formula	symmetry	case	theory	result
La2Pd2Si3	#63	-	r²SCAN	La-5d N(EF) per eV per La atom 0.56; La-4f N(EF) per eV per La atom 0.059; Pd-4d N(EF) per eV per Pd atom 0.27; Si-3p N(EF) per eV per Si atom 0.32
HfZrNi2Cu2Al2	#115	-	r²SCAN	Re(ε) at 633 nm 2.1; imaginary part of the dielectric constant at a wavelength of 633 nm 13
La2Ni4AgSn3	#115	Mössbauer hyperfine parameters of 119Sn	r²SCAN	mean isomer shift δ with respect to CaSnO3 or SnO2 1.70 mm/s
InClF2	#136	-	r²SCAN	in-plane electron effective mass m*ab 0.48 mₑ; effective electron mass in the c direction 0.41 mₑ